Relaxed structures from a DFT study of Ni at the coincidence interface of Ru(0001) with TiN(001)

They can include metastable forms and reference structures, such as a clean host or a free molecule. Learned potentials proposed many of the starting structures, and made any amorphous part.

A periodic cell (N44NiRu95Ti44), relaxed in r2SCAN with the first 38 atoms held:
184
Lattice="-2.7043 9.368 0 -10.8172 0 0 -0.429 -0.5017 21.4518" pbc="T T T"
Ti -2.168 0.465 18.149
N -4.201 0.799 18.135
Ti -6.295 1.341 18.107
N -8.354 1.766 18.148
Ti -3.885 2.95 18.144
N -5.932 3.42 18.097
Ti -7.97 3.885 18.119
Ti -5.561 5.494 18.135
N -7.658 6.037 18.132
Ti -9.691 6.379 18.146
N -5.207 7.596 18.126
Ti -7.274 8.098 18.121
N -9.36 8.602 18.129
N -10.891 -0.011 18.208
Ti -10.409 2.086 18.245
N -1.807 2.53 18.185
N -10.05 4.297 18.181
Ti -12.274 4.745 18.24
N -3.506 5.061 18.154
N -11.797 6.827 18.204
Ti -3.165 7.312 18.187
Ti -11.395 8.887 18.195
Ru -6.598 -0.209 20.249
Ru -7.976 2.171 20.239
Ru -5.228 7.061 20.241
Ru -3.906 0.036 20.282
Ru -2.406 2.287 20.295
Ru -9.383 4.516 20.277
Ru -3.836 4.66 20.254
Ru -7.951 6.779 20.281
Ru -1.024 -0.087 20.388
Ru -5.298 2.245 20.419
Ru -6.622 4.506 20.42
Ru -10.725 6.883 20.445
Ru -9.309 -0.116 20.604
Ru -13.286 6.917 20.571
Ru -10.657 2.24 20.667
Ru -11.979 4.565 20.661
Ru -4.794 1.176 0.988
Ru -2.084 1.178 1.027
Ru -6.158 3.501 1.041
Ru -3.442 3.532 1.038
Ru -7.501 5.834 1.014
Ru -4.796 5.893 1.007
Ru -8.837 8.175 1.002
Ru -6.152 8.231 0.956
Ru -7.47 1.17 1.068
Ru -8.828 3.532 1.123
Ru -10.18 5.878 1.147
Ru -3.462 8.206 1.06
Ru -10.219 1.185 1.205
Ru -11.591 3.515 1.201
Ru -2.12 5.863 1.155
Ru -11.556 8.218 1.186
Ru -6.134 0.394 3.167
Ru -3.443 0.398 3.173
Ru -0.766 0.391 3.236
Ru -7.495 2.736 3.187
Ru -4.79 2.739 3.182
Ru -2.12 2.725 3.22
Ru -8.845 5.087 3.199
Ru -6.135 5.089 3.18
Ru -3.468 5.077 3.196
Ru -10.2 7.435 3.224
Ru -7.485 7.43 3.163
Ru -4.809 7.429 3.178
Ru -8.852 0.413 3.255
Ru -10.207 2.754 3.266
Ru -11.565 5.095 3.259
Ru -12.932 7.433 3.253
Ru -7.511 1.181 5.333
Ru -4.778 1.186 5.299
Ru -6.147 3.521 5.295
Ru -7.504 5.863 5.29
Ru -4.774 5.89 5.346
Ru -8.859 8.205 5.303
Ru -6.123 8.226 5.323
Ru -10.226 1.188 5.392
Ru -2.081 1.186 5.39
Ru -11.576 3.529 5.38
Ru -8.868 3.529 5.357
Ru -3.427 3.54 5.369
Ru -10.214 5.88 5.359
Ru -2.105 5.88 5.379
Ru -11.571 8.225 5.377
Ru -3.449 8.22 5.395
Ru -7.485 7.433 7.347
Ru -6.15 0.401 7.362
Ru -7.534 2.732 7.398
Ru -4.777 2.749 7.41
Ru -8.887 5.083 7.432
Ru -6.127 5.096 7.359
Ru -3.429 0.408 7.503
Ru -11.567 5.131 7.501
Ru -3.441 5.088 7.526
Ru -12.91 7.433 7.534
Ru -10.246 7.447 7.488
Ru -4.802 7.433 7.543
Ru -8.882 0.443 7.555
Ru -0.738 0.38 7.609
Ru -2.096 2.723 7.557
Ru -10.219 2.789 7.552
Ru -6.174 3.538 9.344
Ru -7.493 5.876 9.336
Ru -4.856 1.199 9.444
Ru -8.828 8.23 9.39
Ru -7.43 1.207 9.547
Ni -2.05 5.862 9.515
Ru -11.542 3.66 9.6
Ru -6.295 8.192 9.627
Ru -10.192 1.361 9.738
Ru -3.496 3.429 9.736
Ru -8.776 3.605 9.715
Ru -4.933 5.805 9.697
Ru -10.149 5.948 9.732
Ru -3.384 7.993 9.748
Ru -2.082 1.018 9.773
Ru -11.518 8.337 9.75
Ti -4.142 0.793 11.825
N -6.319 1.279 11.802
N -3.793 3.045 11.843
Ti -5.83 3.382 11.768
N -8.073 3.812 11.819
Ti -3.394 5.16 11.833
N -5.494 5.572 11.818
Ti -7.712 6.014 11.763
N -9.772 6.34 11.841
N -7.226 8.118 11.797
Ti -9.441 8.582 11.801
Ti -10.847 0.001 11.869
N -2.097 0.507 11.877
Ti -8.426 1.745 11.854
N -10.46 2.066 11.871
Ti -1.748 2.611 11.863
Ti -10.153 4.237 11.883
N -12.181 4.673 11.918
Ti -11.853 6.743 11.868
N -3.099 7.294 11.863
Ti -5.136 7.629 11.855
N -11.471 8.87 11.865
N -4.207 0.862 13.914
Ti -6.298 1.301 13.92
N -8.383 1.707 13.942
Ti -3.826 2.994 13.939
N -5.928 3.417 13.889
Ti -8.008 3.866 13.912
N -3.461 5.123 13.946
Ti -5.551 5.518 13.91
N -7.644 5.967 13.896
Ti -9.739 6.389 13.945
N -5.185 7.673 13.939
Ti -7.281 8.081 13.92
N -9.365 8.519 13.914
N -10.839 0.003 13.964
Ti -2.112 0.461 13.957
Ti -10.475 2.097 13.981
N -1.74 2.564 13.969
N -10.104 4.255 13.969
Ti -12.19 4.685 14.001
N -11.824 6.811 13.956
Ti -3.093 7.278 13.98
Ti -11.459 8.906 13.957
Ti -4.206 0.824 16.017
N -6.295 1.292 16.03
N -3.839 2.98 16.046
Ti -5.924 3.412 16.006
N -8.015 3.851 16.032
N -5.561 5.538 16.032
Ti -7.646 6.001 16.013
Ti -5.188 7.641 16.041
N -7.281 8.098 16.03
Ti -9.368 8.562 16.031
Ti -10.84 0.018 16.078
N -2.116 0.429 16.061
Ti -8.387 1.725 16.05
N -10.476 2.138 16.105
Ti -1.743 2.585 16.093
Ti -10.111 4.243 16.091
N -12.189 4.688 16.116
Ti -3.471 5.114 16.059
N -9.737 6.4 16.055
Ti -11.824 6.801 16.07
N -3.095 7.242 16.087
N -11.462 8.953 16.081

A periodic cell (N44NiRu95Ti44), relaxed in r2SCAN with the first 38 atoms held:
184
Lattice="-2.7043 9.368 0 -10.8172 0 0 -0.429 -0.5017 21.4518" pbc="T T T"
Ti -2.168 0.465 18.149
N -4.201 0.799 18.135
Ti -6.295 1.341 18.107
N -8.354 1.766 18.148
Ti -3.885 2.95 18.144
N -5.932 3.42 18.097
Ti -7.97 3.885 18.119
Ti -5.561 5.494 18.135
N -7.658 6.037 18.132
Ti -9.691 6.379 18.146
N -5.207 7.596 18.126
Ti -7.274 8.098 18.121
N -9.36 8.602 18.129
N -10.891 -0.011 18.208
Ti -10.409 2.086 18.245
N -1.807 2.53 18.185
N -10.05 4.297 18.181
Ti -12.274 4.745 18.24
N -3.506 5.061 18.154
N -11.797 6.827 18.204
Ti -3.165 7.312 18.187
Ti -11.395 8.887 18.195
Ru -6.598 -0.209 20.249
Ru -7.976 2.171 20.239
Ru -5.228 7.061 20.241
Ru -3.906 0.036 20.282
Ru -2.406 2.287 20.295
Ru -9.383 4.516 20.277
Ru -3.836 4.66 20.254
Ru -7.951 6.779 20.281
Ru -1.024 -0.087 20.388
Ru -5.298 2.245 20.419
Ru -6.622 4.506 20.42
Ru -10.725 6.883 20.445
Ru -9.309 -0.116 20.604
Ru -13.286 6.917 20.571
Ru -10.657 2.24 20.667
Ru -11.979 4.565 20.661
Ru -4.79 1.174 0.987
Ru -2.078 1.176 1.025
Ru -6.153 3.5 1.042
Ru -3.438 3.529 1.045
Ru -7.495 5.831 1.016
Ru -4.792 5.89 1.011
Ru -8.832 8.174 0.999
Ru -6.146 8.23 0.964
Ru -7.465 1.169 1.068
Ru -8.822 3.53 1.128
Ru -3.456 8.204 1.06
Ru -10.212 1.185 1.206
Ru -11.582 3.515 1.202
Ru -10.175 5.875 1.15
Ru -2.115 5.863 1.153
Ru -11.551 8.215 1.187
Ru -6.124 0.39 3.166
Ru -3.433 0.393 3.17
Ru -0.752 0.384 3.235
Ru -7.482 2.73 3.192
Ru -4.784 2.737 3.179
Ru -2.11 2.721 3.212
Ru -8.836 5.085 3.204
Ru -6.124 5.084 3.19
Ru -3.455 5.077 3.195
Ru -10.19 7.431 3.22
Ru -7.478 7.425 3.159
Ru -4.795 7.425 3.176
Ru -8.84 0.408 3.256
Ru -10.192 2.75 3.269
Ru -11.552 5.094 3.263
Ru -12.916 7.428 3.262
Ru -7.486 1.176 5.34
Ru -4.769 1.178 5.29
Ru -6.132 3.529 5.291
Ru -7.48 5.853 5.281
Ru -4.776 5.876 5.33
Ru -8.844 8.2 5.297
Ru -6.114 8.22 5.32
Ru -10.207 1.178 5.391
Ru -2.064 1.183 5.372
Ru -11.557 3.522 5.371
Ru -8.843 3.526 5.36
Ru -3.409 3.534 5.36
Ru -10.199 5.877 5.371
Ru -2.087 5.872 5.379
Ru -11.555 8.222 5.392
Ru -3.432 8.21 5.388
Ni -6.078 5.116 7.295
Ru -7.47 7.419 7.345
Ru -6.118 0.382 7.373
Ru -7.509 2.734 7.421
Ru -4.748 2.751 7.392
Ru -8.856 5.074 7.442
Ru -3.411 0.423 7.478
Ru -2.066 2.719 7.537
Ru -10.183 2.778 7.534
Ru -11.527 5.109 7.515
Ru -3.449 5.081 7.515
Ru -4.785 7.412 7.523
Ru -10.21 7.45 7.497
Ru -8.834 0.448 7.557
Ru -0.724 0.361 7.594
Ru -12.886 7.434 7.566
Ru -6.114 3.622 9.293
Ru -7.391 5.843 9.296
Ru -4.8 1.197 9.422
Ru -8.786 8.228 9.416
Ru -7.352 1.244 9.583
Ru -11.482 3.598 9.58
Ru -1.995 5.864 9.584
Ru -6.258 8.207 9.585
Ru -10.167 1.326 9.715
Ru -3.448 3.45 9.739
Ru -8.723 3.598 9.741
Ru -4.869 5.822 9.736
Ru -3.374 8.084 9.715
Ru -2.063 1.049 9.759
Ru -10.13 5.941 9.753
Ru -11.503 8.337 9.757
Ti -5.881 3.31 11.718
Ti -7.739 6.025 11.721
Ti -4.15 0.787 11.808
N -6.351 1.273 11.795
N -3.816 3.043 11.839
N -8.08 3.806 11.819
Ti -3.435 5.158 11.85
N -5.519 5.577 11.817
N -9.781 6.34 11.849
Ti -5.145 7.646 11.843
N -7.252 8.113 11.784
Ti -9.447 8.581 11.816
Ti -10.861 0.016 11.886
N -2.11 0.51 11.872
Ti -8.455 1.721 11.859
N -10.48 2.074 11.868
Ti -1.756 2.616 11.866
Ti -10.164 4.223 11.884
N -12.204 4.692 11.905
Ti -11.841 6.772 11.893
N -3.112 7.312 11.876
N -11.48 8.874 11.876
N -4.219 0.861 13.908
Ti -6.309 1.302 13.927
N -8.396 1.705 13.946
Ti -3.847 2.993 13.93
N -5.941 3.416 13.88
Ti -8.015 3.865 13.904
Ti -5.572 5.514 13.887
N -7.652 5.965 13.888
Ti -9.742 6.379 13.949
N -5.197 7.675 13.934
Ti -7.286 8.079 13.919
N -9.374 8.518 13.918
N -10.851 0.009 13.972
Ti -2.126 0.466 13.959
Ti -10.486 2.109 13.988
N -1.754 2.569 13.97
N -10.115 4.257 13.97
Ti -12.207 4.697 13.993
N -3.476 5.126 13.953
N -11.835 6.814 13.97
Ti -3.109 7.282 13.983
Ti -11.47 8.911 13.973
Ti -4.21 0.825 16.015
N -6.3 1.294 16.03
N -3.847 2.981 16.042
Ti -5.931 3.411 16.008
N -8.02 3.851 16.028
N -5.567 5.539 16.025
Ti -7.648 6.003 16.015
Ti -5.195 7.642 16.041
N -7.286 8.098 16.029
Ti -9.371 8.563 16.029
Ti -10.849 0.023 16.079
N -2.122 0.43 16.062
Ti -8.392 1.724 16.052
N -10.483 2.14 16.107
Ti -1.75 2.588 16.091
Ti -10.115 4.243 16.091
N -12.197 4.689 16.111
Ti -3.482 5.114 16.063
N -9.74 6.399 16.056
Ti -11.829 6.803 16.076
N -3.101 7.243 16.09
N -11.467 8.955 16.086

A periodic cell (N44NiRu95Ti44), relaxed in r2SCAN with the first 38 atoms held:
184
Lattice="-2.7043 9.368 0 -10.8172 0 0 -0.429 -0.5017 21.4518" pbc="T T T"
Ti -2.168 0.465 18.149
N -4.201 0.799 18.135
Ti -6.295 1.341 18.107
N -8.354 1.766 18.148
Ti -3.885 2.95 18.144
N -5.932 3.42 18.097
Ti -7.97 3.885 18.119
Ti -5.561 5.494 18.135
N -7.658 6.037 18.132
Ti -9.691 6.379 18.146
N -5.207 7.596 18.126
Ti -7.274 8.098 18.121
N -9.36 8.602 18.129
N -10.891 -0.011 18.208
Ti -10.409 2.086 18.245
N -1.807 2.53 18.185
N -10.05 4.297 18.181
Ti -12.274 4.745 18.24
N -3.506 5.061 18.154
N -11.797 6.827 18.204
Ti -3.165 7.312 18.187
Ti -11.395 8.887 18.195
Ru -6.598 -0.209 20.249
Ru -7.976 2.171 20.239
Ru -5.228 7.061 20.241
Ru -3.906 0.036 20.282
Ru -2.406 2.287 20.295
Ru -9.383 4.516 20.277
Ru -3.836 4.66 20.254
Ru -7.951 6.779 20.281
Ru -1.024 -0.087 20.388
Ru -5.298 2.245 20.419
Ru -6.622 4.506 20.42
Ru -10.725 6.883 20.445
Ru -9.309 -0.116 20.604
Ru -13.286 6.917 20.571
Ru -10.657 2.24 20.667
Ru -11.979 4.565 20.661
Ru -4.793 1.174 0.985
Ru -2.08 1.176 1.025
Ru -6.155 3.499 1.047
Ru -3.438 3.529 1.037
Ru -7.499 5.832 1.011
Ru -4.792 5.889 1.01
Ru -8.832 8.173 0.998
Ru -6.149 8.229 0.955
Ru -7.466 1.168 1.067
Ru -8.823 3.531 1.122
Ru -10.178 5.875 1.148
Ru -2.121 5.86 1.149
Ru -3.457 8.206 1.065
Ru -10.216 1.184 1.205
Ru -11.587 3.515 1.207
Ru -11.554 8.215 1.186
Ru -6.128 0.391 3.164
Ru -3.438 0.392 3.172
Ru -0.758 0.387 3.235
Ru -7.488 2.731 3.187
Ru -4.783 2.733 3.181
Ru -2.116 2.718 3.213
Ru -8.84 5.085 3.198
Ru -6.131 5.088 3.179
Ru -3.461 5.073 3.197
Ru -10.194 7.431 3.218
Ru -7.482 7.426 3.165
Ru -4.807 7.426 3.168
Ru -8.845 0.405 3.254
Ru -10.199 2.749 3.266
Ru -11.557 5.096 3.26
Ru -12.921 7.427 3.254
Ru -7.502 1.178 5.334
Ru -4.766 1.177 5.298
Ru -6.137 3.514 5.293
Ru -3.415 3.55 5.342
Ru -7.499 5.857 5.293
Ru -4.751 5.879 5.317
Ru -8.849 8.205 5.298
Ru -6.119 8.216 5.317
Ru -10.212 1.18 5.386
Ru -2.074 1.181 5.38
Ru -11.566 3.523 5.374
Ru -8.853 3.525 5.352
Ru -10.203 5.877 5.366
Ru -2.111 5.865 5.357
Ru -11.566 8.215 5.389
Ru -3.436 8.215 5.386
Ru -6.073 5.094 7.347
Ru -7.48 7.425 7.348
Ru -6.134 0.403 7.363
Ru -7.519 2.732 7.404
Ru -4.739 2.761 7.395
Ru -8.878 5.072 7.43
Ru -3.404 0.38 7.49
Ru -2.094 2.725 7.536
Ru -10.19 2.77 7.533
Ru -11.554 5.107 7.507
Ni -3.448 5.072 7.514
Ru -10.227 7.439 7.485
Ru -4.791 7.419 7.52
Ru -8.865 0.421 7.554
Ru -0.734 0.395 7.594
Ru -12.909 7.421 7.563
Ru -6.134 3.538 9.335
Ru -7.456 5.854 9.325
Ru -4.821 1.189 9.417
Ru -8.814 8.226 9.397
Ru -7.387 1.224 9.562
Ru -11.504 3.592 9.567
Ru -2.029 5.851 9.568
Ru -6.281 8.184 9.612
Ru -10.171 1.328 9.724
Ru -8.737 3.59 9.736
Ru -4.895 5.817 9.748
Ru -3.401 8.073 9.711
Ru -2.076 1.037 9.768
Ru -3.458 3.45 9.794
Ru -10.153 5.927 9.757
Ru -11.523 8.321 9.753
Ti -7.724 6.023 11.748
Ti -4.148 0.797 11.809
N -6.337 1.28 11.797
Ti -5.859 3.374 11.758
N -8.079 3.812 11.822
N -5.504 5.573 11.822
N -9.775 6.34 11.848
N -7.24 8.118 11.792
Ti -9.441 8.587 11.804
Ti -10.851 0.009 11.88
N -2.106 0.51 11.876
Ti -8.438 1.729 11.858
N -10.472 2.071 11.873
Ti -1.745 2.612 11.865
N -3.807 3.042 11.854
Ti -10.163 4.223 11.882
N -12.197 4.687 11.923
Ti -3.428 5.148 11.865
Ti -11.84 6.757 11.868
N -3.109 7.308 11.862
Ti -5.141 7.643 11.85
N -11.474 8.871 11.87
N -4.214 0.863 13.91
Ti -6.305 1.302 13.923
N -8.39 1.707 13.944
Ti -3.835 2.987 13.937
N -5.936 3.418 13.891
Ti -8.015 3.866 13.91
Ti -5.567 5.524 13.907
N -7.651 5.969 13.893
Ti -9.743 6.384 13.947
N -5.192 7.676 13.939
Ti -7.286 8.086 13.921
N -9.37 8.52 13.915
N -10.845 0.007 13.97
Ti -2.12 0.462 13.958
Ti -10.481 2.105 13.987
N -1.748 2.566 13.972
N -10.11 4.257 13.971
Ti -12.201 4.697 13.998
N -3.469 5.125 13.963
N -11.832 6.813 13.966
Ti -3.101 7.278 13.982
Ti -11.464 8.906 13.967
Ti -4.21 0.823 16.018
N -6.298 1.293 16.03
N -3.843 2.98 16.045
Ti -5.929 3.412 16.009
N -8.019 3.851 16.031
N -5.565 5.539 16.031
Ti -7.648 6.003 16.017
Ti -5.192 7.643 16.042
N -7.284 8.099 16.031
Ti -9.37 8.563 16.032
Ti -10.844 0.022 16.079
N -2.12 0.43 16.062
Ti -8.389 1.723 16.052
N -10.48 2.139 16.107
Ti -1.746 2.586 16.096
Ti -10.114 4.243 16.093
N -12.193 4.688 16.115
Ti -3.478 5.114 16.062
N -9.74 6.4 16.056
Ti -11.826 6.804 16.078
N -3.099 7.243 16.088
N -11.465 8.954 16.084

A slab (N44NiRu95Ti44), relaxed in r2SCAN with the first 38 atoms held:
184
Lattice="-2.7043 9.368 0 -10.8172 0 0 0 0 32.19" pbc="T T F"
N -4.201 0.799 12.841
Ti -6.295 1.341 12.812
Ti -3.885 2.95 12.849
N -5.932 3.42 12.803
Ti -7.97 3.885 12.824
Ti -5.561 5.494 12.841
N -7.658 6.037 12.838
N -5.207 7.596 12.832
Ti -7.274 8.098 12.827
N -9.36 8.602 12.834
Ti -2.168 0.465 12.855
N -8.354 1.766 12.853
N -1.807 2.53 12.89
N -10.05 4.297 12.887
Ti -1.456 4.745 12.945
N -3.506 5.061 12.86
Ti -9.691 6.379 12.852
N -11.797 6.827 12.91
Ti -3.165 7.312 12.892
Ti -11.395 8.887 12.901
N -2.778 9.357 12.914
Ti -10.409 2.086 12.95
Ru -7.976 2.171 14.945
Ru -5.228 7.061 14.946
Ru -3.906 0.036 14.987
Ru -2.406 2.287 15.001
Ru -9.383 4.516 14.982
Ru -3.836 4.66 14.959
Ru -7.951 6.779 14.987
Ru -9.302 9.159 14.955
Ru -5.298 2.245 15.125
Ru -6.622 4.506 15.125
Ru -3.728 9.281 15.093
Ru -10.725 6.883 15.151
Ru -2.468 6.917 15.277
Ru -12.013 9.252 15.31
Ru -10.657 2.24 15.373
Ru -11.979 4.565 15.367
N -2.114 0.435 6.516
N -6.299 1.291 6.502
N -10.479 2.142 6.518
N -3.835 2.99 6.51
N -8.022 3.845 6.506
N -1.379 4.693 6.52
N -5.557 5.545 6.503
N -9.743 6.399 6.513
N -3.098 7.245 6.519
N -7.281 8.103 6.501
N -11.464 8.956 6.518
Ti -0.027 0.013 6.684
Ti -4.199 0.86 6.661
Ti -8.397 1.717 6.674
Ti -1.741 2.569 6.682
Ti -5.928 3.416 6.654
Ti -10.114 4.268 6.681
Ti -3.461 5.119 6.676
Ti -7.657 5.972 6.66
Ti -11.83 6.822 6.683
Ti -5.184 7.672 6.668
Ti -9.378 8.531 6.667
N -4.207 0.862 8.631
Ti -6.301 1.29 8.649
N -8.391 1.713 8.649
N -5.928 3.417 8.622
Ti -5.556 5.543 8.648
N -7.649 5.972 8.631
N -5.189 7.675 8.641
Ti -7.28 8.1 8.647
N -9.373 8.527 8.639
N -0.027 0.013 8.661
Ti -2.117 0.437 8.664
Ti -10.48 2.137 8.674
N -1.745 2.568 8.664
Ti -3.836 2.987 8.656
Ti -8.021 3.848 8.653
N -10.111 4.267 8.663
Ti -1.377 4.698 8.676
N -3.465 5.122 8.652
Ti -9.74 6.399 8.662
N -11.83 6.823 8.659
Ti -3.098 7.255 8.673
Ti -11.464 8.949 8.671
Ti -4.197 0.842 10.709
Ti -8.397 1.726 10.735
Ti -5.925 3.421 10.7
Ti -3.467 5.106 10.739
Ti -7.655 5.995 10.707
Ti -5.184 7.648 10.725
Ti -9.378 8.552 10.721
Ti -0.029 0.018 10.755
N -2.116 0.432 10.781
N -6.298 1.293 10.754
N -10.48 2.142 10.818
Ti -1.742 2.576 10.769
N -3.837 2.981 10.771
N -8.02 3.853 10.761
Ti -10.118 4.257 10.773
N -1.377 4.692 10.819
N -5.559 5.541 10.761
N -9.742 6.402 10.78
Ti -11.83 6.813 10.754
N -3.096 7.245 10.8
N -7.281 8.102 10.755
N -11.467 8.955 10.802
Ru -6.585 7.732 17.111
Ru -7.895 0.673 17.226
Ru -5.228 0.678 17.151
Ru -2.516 0.674 17.174
Ru -6.587 3.001 17.204
Ru -3.877 3.03 17.189
Ru -7.927 5.333 17.182
Ru -5.23 5.39 17.163
Ru -9.264 7.678 17.156
Ru -3.894 7.703 17.213
Ru -9.247 3.035 17.274
Ru -10.597 5.379 17.297
Ru -2.552 5.358 17.303
Ru -11.975 7.716 17.34
Ru -10.643 0.683 17.355
Ru -1.201 3.012 17.352
Ru -5.226 2.239 19.333
Ru -6.573 4.588 19.333
Ru -3.903 4.579 19.341
Ru -7.921 6.928 19.32
Ru -5.246 6.929 19.334
Ru -9.269 9.259 19.331
Ru -6.585 9.267 19.318
Ru -7.923 2.234 19.364
Ru -2.557 2.23 19.355
Ru -10.625 2.259 19.401
Ru -11.987 4.598 19.39
Ru -9.272 4.586 19.369
Ru -10.619 6.931 19.385
Ru -2.54 6.932 19.381
Ru -11.971 9.281 19.396
Ru -3.901 9.262 19.364
Ru -10.643 0.686 21.509
Ru -7.922 0.684 21.514
Ru -5.226 0.688 21.481
Ru -2.532 0.685 21.504
Ru -9.283 3.028 21.524
Ru -6.574 3.03 21.483
Ru -3.882 3.034 21.51
Ru -1.181 3.027 21.508
Ru -10.635 5.366 21.519
Ru -7.925 5.375 21.486
Ru -5.231 5.372 21.493
Ru -2.535 5.369 21.5
Ru -11.987 7.709 21.518
Ru -9.273 7.716 21.49
Ru -6.585 7.719 21.48
Ru -3.886 7.715 21.502
Ru -7.927 2.244 23.634
Ru -2.531 2.239 23.644
Ru -5.231 2.253 23.645
Ru -9.259 4.605 23.621
Ru -6.602 4.603 23.621
Ru -3.876 4.593 23.648
Ru -10.633 6.935 23.642
Ru -7.932 6.915 23.614
Ru -5.236 6.931 23.633
Ru -2.53 6.936 23.646
Ru -11.99 9.277 23.645
Ru -9.28 9.277 23.64
Ru -6.592 9.277 23.645
Ru -3.879 9.278 23.648
Ru -10.642 2.252 23.657
Ru -12.001 4.593 23.656
Ru -7.918 0.649 25.688
Ru -10.624 0.693 25.686
Ru -5.241 0.726 25.688
Ru -2.547 0.673 25.689
Ru -6.582 3.043 25.677
Ru -3.868 3.02 25.691
Ru -1.183 3.037 25.689
Ru -9.29 3.057 25.679
Ru -10.615 5.351 25.677
Ni -7.933 5.373 25.661
Ru -5.26 5.366 25.675
Ru -2.528 5.375 25.686
Ru -12.002 7.726 25.687
Ru -9.271 7.712 25.678
Ru -6.596 7.697 25.676
Ru -3.873 7.713 25.685

A slab (N44NiRu95Ti44, net moment 1.4 μB), relaxed in r2SCAN with the first 38 atoms held:
184
Lattice="-2.7043 9.368 0 -10.8172 0 0 0 0 32.19" pbc="T T F"
N -4.201 0.799 12.841
Ti -6.295 1.341 12.812
Ti -3.885 2.95 12.849
N -5.932 3.42 12.803
Ti -7.97 3.885 12.824
Ti -5.561 5.494 12.841
N -7.658 6.037 12.838
N -5.207 7.596 12.832
Ti -7.274 8.098 12.827
N -9.36 8.602 12.834
Ti -2.168 0.465 12.855
N -8.354 1.766 12.853
N -1.807 2.53 12.89
N -10.05 4.297 12.887
Ti -1.456 4.745 12.945
N -3.506 5.061 12.86
Ti -9.691 6.379 12.852
N -11.797 6.827 12.91
Ti -3.165 7.312 12.892
Ti -11.395 8.887 12.901
N -2.778 9.357 12.914
Ti -10.409 2.086 12.95
Ru -7.976 2.171 14.945
Ru -5.228 7.061 14.946
Ru -3.906 0.036 14.987
Ru -2.406 2.287 15.001
Ru -9.383 4.516 14.982
Ru -3.836 4.66 14.959
Ru -7.951 6.779 14.987
Ru -9.302 9.159 14.955
Ru -5.298 2.245 15.125
Ru -6.622 4.506 15.125
Ru -3.728 9.281 15.093
Ru -10.725 6.883 15.151
Ru -2.468 6.917 15.277
Ru -12.013 9.252 15.31
Ru -10.657 2.24 15.373
Ru -11.979 4.565 15.367
N -2.115 0.433 6.516
N -6.301 1.289 6.502
N -10.481 2.141 6.518
N -3.837 2.989 6.509
N -8.023 3.844 6.506
N -1.38 4.692 6.52
N -5.559 5.545 6.503
N -9.744 6.398 6.513
N -3.099 7.245 6.52
N -7.282 8.101 6.501
N -11.465 8.955 6.518
Ti -0.028 0.012 6.684
Ti -4.2 0.858 6.661
Ti -8.398 1.716 6.674
Ti -1.742 2.568 6.682
Ti -5.93 3.415 6.654
Ti -10.115 4.267 6.681
Ti -3.462 5.119 6.676
Ti -7.658 5.972 6.661
Ti -11.831 6.821 6.683
Ti -5.185 7.671 6.668
Ti -9.379 8.531 6.667
N -4.209 0.861 8.631
Ti -6.301 1.29 8.648
N -8.392 1.713 8.649
N -5.93 3.417 8.622
Ti -5.557 5.542 8.648
N -7.65 5.971 8.631
N -5.19 7.674 8.642
Ti -7.281 8.099 8.648
N -9.373 8.526 8.64
N -0.028 0.012 8.661
Ti -2.118 0.436 8.665
Ti -10.481 2.136 8.675
N -1.746 2.567 8.664
Ti -3.837 2.986 8.655
Ti -8.022 3.848 8.653
N -10.112 4.267 8.662
Ti -1.378 4.697 8.676
N -3.466 5.121 8.652
Ti -9.741 6.398 8.662
N -11.831 6.823 8.659
Ti -3.099 7.254 8.673
Ti -11.466 8.948 8.672
Ti -4.198 0.841 10.709
Ti -8.397 1.725 10.736
Ti -5.926 3.421 10.7
Ti -3.467 5.105 10.739
Ti -7.655 5.995 10.707
Ti -5.185 7.647 10.725
Ti -9.378 8.552 10.722
Ti -0.029 0.018 10.756
N -2.116 0.432 10.781
N -6.299 1.293 10.753
N -10.481 2.142 10.818
Ti -1.742 2.575 10.769
N -3.837 2.98 10.77
N -8.021 3.852 10.761
Ti -10.118 4.257 10.773
N -1.377 4.691 10.819
N -5.56 5.54 10.761
N -9.743 6.401 10.78
Ti -11.83 6.812 10.754
N -3.097 7.245 10.8
N -7.282 8.102 10.756
N -11.467 8.955 10.803
Ru -6.584 7.727 17.114
Ru -7.892 0.667 17.226
Ru -5.226 0.674 17.151
Ru -2.515 0.67 17.174
Ru -6.587 2.997 17.206
Ru -3.875 3.026 17.188
Ru -7.926 5.328 17.175
Ru -5.228 5.385 17.166
Ru -9.263 7.672 17.163
Ru -3.891 7.699 17.215
Ru -9.248 3.029 17.28
Ru -10.595 5.373 17.299
Ru -2.55 5.354 17.303
Ru -11.974 7.713 17.339
Ru -10.64 0.679 17.355
Ru -1.199 3.006 17.351
Ru -5.223 2.231 19.332
Ru -6.57 4.577 19.333
Ru -3.901 4.573 19.339
Ru -7.918 6.918 19.322
Ru -5.243 6.922 19.326
Ru -9.264 9.253 19.334
Ru -6.582 9.257 19.315
Ru -10.624 2.248 19.403
Ru -7.917 2.226 19.358
Ru -2.553 2.22 19.355
Ru -11.983 4.589 19.388
Ru -9.268 4.578 19.371
Ru -10.617 6.923 19.379
Ru -2.535 6.921 19.383
Ru -11.969 9.272 19.406
Ru -3.898 9.258 19.366
Ru -10.626 0.665 21.5
Ru -7.927 0.667 21.499
Ru -5.218 0.676 21.477
Ru -2.53 0.677 21.504
Ru -9.276 3.02 21.526
Ru -6.569 3.014 21.482
Ru -3.877 3.023 21.506
Ru -1.18 3.01 21.5
Ru -10.632 5.356 21.516
Ru -7.92 5.362 21.484
Ru -5.231 5.362 21.497
Ru -2.525 5.355 21.5
Ru -11.984 7.71 21.504
Ru -9.268 7.701 21.491
Ru -6.577 7.702 21.478
Ru -3.882 7.7 21.497
Ru -10.631 2.229 23.642
Ru -7.927 2.228 23.633
Ru -5.226 2.231 23.644
Ru -2.525 2.236 23.646
Ru -9.284 4.597 23.642
Ru -6.586 4.557 23.642
Ru -3.87 4.589 23.641
Ru -10.634 6.929 23.635
Ru -7.923 6.918 23.636
Ru -5.231 6.919 23.636
Ru -2.521 6.927 23.639
Ni -11.983 9.263 23.607
Ru -9.286 9.26 23.631
Ru -6.583 9.256 23.637
Ru -3.87 9.257 23.637
Ru -11.981 4.562 23.65
Ru -10.616 0.662 25.663
Ru -7.944 0.662 25.666
Ru -5.229 0.67 25.682
Ru -2.519 0.674 25.683
Ru -9.283 3.034 25.669
Ru -6.576 2.994 25.685
Ru -3.877 3.032 25.686
Ru -1.164 2.987 25.688
Ru -5.243 5.35 25.683
Ru -10.646 5.372 25.689
Ru -7.921 5.362 25.686
Ru -2.504 5.363 25.681
Ru -11.985 7.713 25.665
Ru -9.27 7.692 25.667
Ru -6.575 7.687 25.688
Ru -3.881 7.699 25.667
